Calculated properties

Crystal & Symmetry & Theory & Remark & Calculated band-gap energy [eV] & experiment \\
\hline
3R-NbS2 & R3m & HSE06 & - & 0.59 & NbS2 (phase not stated): band gap = 0 eV (a metal, no gap) \\
ZnAlSe$_{2}$ & P-3m1 & G0W0 with spin-orbit coupling & - & 2.21 & - \\
SrLaZnSbO$_{6}$ & Pc & HSE06 & - & 4.34 & - \\
Zr19TiSnSb12N3 & P1 & r2SCAN & - & 0.00 & - \\
AgSb$_{2}$O$_{6}$ & Imma & HSE06 & - & 0.51 & - \\
Si$_{31}$C$_{33}$ & P-43m & HSE06 & - & 2.21 & - \\
CaCu$_{4}$Zn$_{5}$In$_{2}$ & P4/mbm & r2SCAN & - & 0.00 & - \\
LaV$_{2}$ReO$_{10}$ & I4/m & r²SCAN+rVV10 & - & 3.21 & - \\
Ba$_{4}$Cu$_{3}$Si$_{5}$ & R3 & vdW-DF-cx & - & 0.00 & - \\
Ho$_{2}$Te$_{3}$ & C2/m & HSE06 & 4f levels left out & 1.34 & - \\
Ga$_{2}$(CO$_{3}$)$_{3}$ & R-3c & HSE06 & - & 6.13 & - \\
Gd4SiO4(AsO4)3 & P-4m2 & HSE06 & - & 0.93 & - \\